Computed values

| compound | case | method | remark | result |
|---|---|---|---|---|
| rhombohedral BaTiO3 | Mg replacing Ba, under the most favourable growth conditions for the dopant, Δμ_Mg = -4.85 eV and Δμ_Ba = -5.66 eV relative to the elemental phases | r²SCAN with HSE06 band edges | not checked against measurements | formation energy in the +2 charge state with the Fermi level at the valence band maximum 0.27 eV; formation energy in the 0 charge state with the Fermi level at the valence band maximum 1.88 eV; defect formation enthalpy with the Fermi energy at midgap 1.88 eV |
| tausonite (SrTiO3) | vanadium replacing Ti, under the most favourable growth conditions for the dopant, Δμ_V = -0.24 eV and Δμ_Ti = -2.32 eV relative to the elemental phases | r²SCAN with HSE06 band edges | not checked against measurements | formation energy in the +1 charge state with the Fermi level at the valence band maximum -2.16 eV; formation energy in the 0 charge state with the Fermi level at the valence band maximum 0.08 eV; formation energy in the -1 charge state with the Fermi level at the valence band maximum 2.74 eV; formation energy in the -2 charge state with the Fermi level at the valence band maximum 5.61 eV; defect formation enthalpy with the Fermi energy at midgap -0.50 eV |